First-principles data

Within r2SCAN+rVV10, a rearranged form of amorphous SiO2 with free OH, after adsorbing 4.1 HCl per nm² (1.45 nm² cell) (remark: a rebuilt layer, which a real surface needn't reach; one patch of a glass that a learned potential made) is found to have a mean atoms-in-molecules (AIM) charge by Bader partitioning for added H with O coordination number 1 of 0.63 e and a d_H-O (avg.), added H bound to 1 O of 0.970 angstrom.
the rearrangement of surface-bound C6 from its cyclic to its open-chain isomer on the Al-terminated (110) facet of Al3Ti (chain-C6: a chain of bare carbon atoms, ring-C6: a ring of bare carbon atoms) was studied in rev-vdW-DF2 (remark: not checked against measurements; the surface itself rearranges), where its surface reaction energy ΔE, each adsorbate in its own cell equals -0.43 eV.
Within ωB97M(2)//PBE0-D3(BJ), the gas-phase reaction B(NHtBu)3 → B(NHtBu)2 + NHtBu (remark: not checked against measurements) is found to have a bond dissociation enthalpy at 298 K of 478.2 kJ/mol.
An O interstitial (O_{i}) in beta-Si3N4 (neutral) was studied in HSE06 hybrid DFT, where its shortest O–N interatomic distance equals 1.49 angstrom, its bond-stretching force constant k between O and its nearest N neighbor equals 22.0 eV/Å², its shortest O–Si interatomic distance equals 1.79 angstrom and its bond-stretching force constant k between O and its nearest Si neighbor equals 8.5 eV/Å².
Within ωB97M-V//ωB97X-D3(BJ), the gas-phase protolysis Pt(acac)2 + N2H4 → Pt(NH2NH)(acac) + Hacac (Hacac: acetylacetone (enol), acac: acetylacetonate) (remark: this method missed its lab check on transition metals' reaction enthalpies) is found to have a H(products) − H(reactants) at 298 K of 67.9 kJ/mol, a ΔG_rxn (100 °C, 1 bar) of 52.8 kJ/mol, a ΔG_rxn (200 °C, 1 bar) of 48.2 kJ/mol, a ΔG_rxn (300 °C, 1 bar) of 43.5 kJ/mol and a ΔG_rxn (400 °C, 1 bar) of 38.8 kJ/mol.
Within DD-PBE0 on HSE06 geometries, the vacancy–vacancy complex (Va_{Ge}–Va_{Si}) in zinc-blende SiGe (an ordered alloy, charge -1, spin 1/2, about C1 symmetry, nucleus: Si with 3 Ge at 2.40 to 2.51 Å, 5.75 Å from the atom with the most spin) (remark: the ground state is unsure; sensitive to the k-mesh) is found to have a spin density integrated over the atom's Voronoi cell of -0.023 electrons.
Within harmonic transition-state theory on optB88-vdW//rev-vdW-DF2, the reaction Al(CH3)3* + RuCl2(CO)3* → Al(CH3)3Cl* + RuCl(CO)3* on Ru(0001) (remark: the same calculation in rev-vdW-DF2 missed its lab check on barriers; only an estimate, as no saddle converged; further bonds break past the saddle) is found to have a log10 of the forward reaction rate per site in s⁻¹ at unit coverages and 200 °C of 6.7, a log10 of the forward reaction rate per site in s⁻¹ at unit coverages and 300 °C of 7.6 and a log10 of the forward reaction rate per site in s⁻¹ at unit coverages and 400 °C of 8.3.
Within r2SCAN meta-GGA, a Si substitutional on Hf (Si_{Hf}) in orthorhombic HfO2 (Pca2_1) is found to have a number of unpaired electrons per defect of charge 0 of 0.0, a number of unpaired electrons per defect of charge -1 of 1, a number of unpaired electrons per defect of charge -2 of 0.0 and a μ_Si in the PAW sphere at defect charge state q = -1 of 0.35 Bohr magnetons.